First-principles data

We ran r²SCAN on Ti6RhP2 (P-62m) and found that its mean Bader basin volume (Ti) is 11.5 Å³, its mean Bader basin volume (Rh) is 24.1 Å³ and its mean Bader basin volume (P) is 22.0 Å³.

We ran r²SCAN on WPt2Au (P4/mmm) and found that its mean Bader basin volume (W) is 12.8 Å³, its mean Bader basin volume (Pt) is 16.9 Å³ and its mean Bader basin volume (Au) is 17.1 Å³.

When EuAg2SiS4 (I222) is calculated with r²SCAN, the mean Bader basin volume (Ag) is 20.3 Å³, the mean Bader basin volume (Eu) is 21.1 Å³, the mean Bader basin volume (Si) is 5.6 Å³ and the mean Bader basin volume (S) is 26.4 Å³.

When Sr2PtSn6 (P-3m1) is calculated with r²SCAN, the mean Bader basin volume (Sr) is 20.1 Å³, the mean Bader basin volume (Pt) is 26.1 Å³ and the mean Bader basin volume (Sn) is 29.2 Å³.

When Au5Zn5Ga2 (P-1) is calculated with r²SCAN, the mean Bader basin volume (Au) is 21.8 Å³, the mean Bader basin volume (Zn) is 13.0 Å³ and the mean Bader basin volume (Ga) is 14.7 Å³.

We ran r²SCAN on MnPt8 (Immm) and found that its mean Bader basin volume (Mn) is 9.7 Å³ and its mean Bader basin volume (Pt) is 15.8 Å³.

We ran r²SCAN on Y4GePS2 (P2/m) and found that its mean Bader basin volume (Y) is 15.5 Å³, its mean Bader basin volume (Ge) is 32.6 Å³, its mean Bader basin volume (P) is 30.7 Å³ and its mean Bader basin volume (S) is 28.8 Å³.

When AgCu2F4 (C2/c) is calculated with r²SCAN+U, the mean Bader basin volume (Ag) is 17.9 Å³, the mean Bader basin volume (Cu) is 10.8 Å³ and the mean Bader basin volume (F) is 11.8 Å³.

When Ta2CoB2 (Immm) is calculated with r²SCAN, the mean Bader basin volume (Ta) is 12.4 Å³, the mean Bader basin volume (Co) is 11.1 Å³ and the mean Bader basin volume (B) is 9.4 Å³.

When Ir2ZrAl (P4/mmm) is calculated with r²SCAN, the mean Bader basin volume (Ir) is 22.6 Å³, the mean Bader basin volume (Zr) is 12.3 Å³ and the mean Bader basin volume (Al) is 4.5 Å³.

We ran r²SCAN on ScZr2TaO (P4/mmm) and found that its mean Bader basin volume (Sc) is 11.2 Å³, its mean Bader basin volume (Zr) is 17.2 Å³, its mean Bader basin volume (Ta) is 32.1 Å³ and its mean Bader basin volume (O) is 10.4 Å³.

When ScMg2Cu9 (R-3m) is calculated with r²SCAN, the mean Bader basin volume (Sc) is 11.8 Å³, the mean Bader basin volume (Mg) is 6.2 Å³ and the mean Bader basin volume (Cu) is 15.7 Å³.

We ran r²SCAN+rVV10 on C18H10N4 (C2/c) and found that its mean Bader basin volume (C) is 10.2 Å³, its mean Bader basin volume (H) is 6.1 Å³ and its mean Bader basin volume (N) is 22.1 Å³.

We ran r²SCAN+rVV10 on TlHgAuS2 (P2/c) and found that its mean Bader basin volume (Tl) is 28.7 Å³, its mean Bader basin volume (Hg) is 22.4 Å³, its mean Bader basin volume (Au) is 25.7 Å³ and its mean Bader basin volume (S) is 24.4 Å³.

When Sc4InSnN (Cmcm) is calculated with r²SCAN, the mean Bader basin volume (Sc) is 12.2 Å³, the mean Bader basin volume (In) is 39.9 Å³, the mean Bader basin volume (Sn) is 40.9 Å³ and the mean Bader basin volume (N) is 14.3 Å³.

When ordered Mg0.25Zn0.75Al3 (P4/mmm) is calculated with r²SCAN, the mean Bader basin volume (Mg) is 5.7 Å³, the mean Bader basin volume (Zn) is 17.3 Å³ and the mean Bader basin volume (Al) is 16.6 Å³.